r2SCAN run on ZrAl [P4/mmm] finished: DOS near E_F (about ±0.2 eV) = 0.675 states/eV per atom, average Fermi velocity = 5.290 10⁵ m/s
r2SCAN run on A15 Mo₃Sn [#223] finished: mean atomic volume = 16.6 Å^3/atom
SevenNet-0 (machine-learned potential) run on TaVN₂ [#174] finished: wavenumber of the lowest-lying optical phonon at the Brillouin zone centre (negative if imaginary) = 62.45 1/cm
PBEsol run on InLiH2F2 [R3m], at 2 GPa finished: a-axis length = 3.847 Å, lattice constant c = 14.82 Å, mass per unit volume = 4.244 g cm⁻³, average nearest-neighbour interatomic distance = 1.897 Å, shortest In–neighbor distance in the first coordination shell = 1.736 Å, longest In–neighbour distance in the first coordination sphere = 1.736 Å